{"compound": "ordered Ga₀.₅Al₀.₅P₀.₅Sb₀.₅", "space_group": "R3m", "system": "+3% biaxial strain parallel to (10-10)", "method": "DFT (PBEsol)", "strain energy per atom [meV atom⁻¹]": 17.57, "average in-plane normal stress (+ tensile, − compressive) [GPa]": 3.693}
{"compound": "TiO₂(B)", "space_group": "C2/m", "system": "uniaxial strain ε = +3.6% along [001]", "method": "Buckingham (force field)", "strain energy per atom [meV atom⁻¹]": 7.724, "stress along the uniaxial loading direction (positive for tension) [GPa]": 6.038}
{"compound": "platinum palladium nickel germanide (PtPd₂NiGe₄)", "space_group": "Pm", "system": "-1.5% biaxial strain parallel to (001)", "method": "PET-OMAD-S (machine-learned potential)", "strain energy per atom [meV atom⁻¹]": 3.978, "average in-plane normal stress (+ tensile, − compressive) [GPa]": -2.830}
{"compound": "YScIn2N4", "space_group": "Pmmm", "system": "+3% uniaxial strain along [001], other dimensions held", "method": "PET-MAD-S 1.6 (machine-learned potential)", "strain energy per atom [meV atom⁻¹]": 12.48, "stress along the uniaxial loading direction (positive for tension) [GPa]": 10.00}
{"compound": "MgZnO2", "space_group": "P3m1", "system": "-1% biaxial strain in the (10-10) plane", "method": "PET-OMAD-S+D3(BJ) (machine-learned potential)", "strain energy per atom [meV atom⁻¹]": 1.143, "average in-plane normal stress (+ tensile, − compressive) [GPa]": -1.550}
{"compound": "wurtzite BN", "system": "uniaxial strain ε = +2% along [0001]", "method": "non-SCC DFTB (tight binding)", "strain energy per atom [meV atom⁻¹]": 5.037, "stress along the uniaxial loading direction (positive for tension) [GPa]": 12.09}
{"compound": "niobium tantalum oxide (NbTa₂O₆)", "space_group": "P-3m1", "system": "(0001) plane strained biaxially by +2.4%, remaining dimensions unchanged", "method": "CHGNet 0.3.0 (machine-learned potential)", "strain energy per atom [meV atom⁻¹]": 23.45, "average in-plane normal stress (+ tensile, − compressive) [GPa]": 13.32}
{"compound": "ordered In₀.₅Al₀.₅P₀.₅Sb₀.₃₇₅As₀.₁₂₅", "space_group": "R3m", "system": "(0001) plane strained biaxially by +1%, remaining dimensions unchanged", "method": "DFT (PBE)", "strain energy per atom [meV atom⁻¹]": 2.291, "average in-plane normal stress (+ tensile, − compressive) [GPa]": 1.312}